DFT results

Within r2SCAN+SOC, hexagonal strontium calcium antimonide Sr3Ca2Sb3 (space group No. 193) is found to have a density of states within about 0.4 eV of the Fermi energy of 0.286 states/eV per atom.

Within DFT-LDA, Cl on the S site (Cl_S) (4-fold site) in hexagonal vanadium sulfide V3S4 (space group No. 176) (12.5% Cl doping) is found to have a density of states within about 0.4 eV of the Fermi energy of 0.517 states/eV per atom.

Within DFT (PBEsol), Sn on the Al site (SnAl) in tetragonal intermetallic PtNi3Al4 (space group No. 139) (substitution level 1/16) is found to have a density of states within about 0.4 eV of the Fermi energy of 0.424 states/eV per atom.

Within DFT (PBEsol), a neutral Si-on-S antisite (SiS) in orthorhombic Sc3SiS2 (space group No. 71) (30-atom simulation cell) is found to have a density of states within about 0.4 eV of the Fermi energy of 0.288 states/eV per atom.

Within DFT (PBEsol), Cu substituting for Co (site 2 of 3) in NbCo5Al4 (space group P4/mmm) (1 in 20) is found to have a density of states within about 0.4 eV of the Fermi energy of 0.500 states/eV per atom.

Ti on the Nb site (TiNb) in hexagonal niobium sulfide Nb3S4 (space group No. 176) (substitution level 1/12) was studied in MS1, where its density of states within about 0.4 eV of the Fermi energy equals 0.373 states/eV per atom.

Within r2SCAN+rVV10, Co4NiCu (space group R3) is found to have a density of states within about 0.4 eV of the Fermi energy of 0.809 states/eV per atom, a spin polarization near the Fermi level of -69.28 % and a largest local spin magnetic moment μ_spin of 1.934 μ_B.

A neutral Ru-site vacancy (v_Ru) in hexagonal intermetallic V2Ru3Ir3 (space group No. 187) (24-atom simulation cell) was studied in mBEEF, where its density of states within about 0.4 eV of the Fermi energy equals 0.897 states/eV per atom.